Computed values

An O atom (in C3H9O4Si; bonded to H and O; donating an H bond to O) of the adsorbed product of the step O-SiHMe(OEt)* + O3 → O-SiMe(OEt)(OOOH)* (earlier: SiHMe(OEt)2 binds at O-H and loses OEt as EtOH) on silanol-terminated SiO2 (α-cristobalite, (101) face) with 4.9 single ≡Si–OH sites per nm² (adsorbate coverage of 0.61 per nm²) was studied in r2SCAN on r2SCAN+rVV10 geometries (remark: the product may have lower forms), where its ground-state Bader charge of O equals -0.62 e.

A surface O atom (bonded to 2 Hf, and to Si of the adsorbate; 0.1 Å above the adsorbate-free surface's top heavy atom) beside intact adsorbed Si2H6 on clean monoclinic HfO2(001) slab (adsorbate coverage of 0.95 per nm²) was studied in r2SCAN on r2SCAN+rVV10 geometries (remark: the surface is metastable, as it has a lower form; at best metastable, as a reacted form is lower; a bond of the surface opens), where its ground-state Bader charge of O equals -1.48 e and its net Bader charge of the core-ionized oxygen atom, core-hole charge included equals -0.89 e.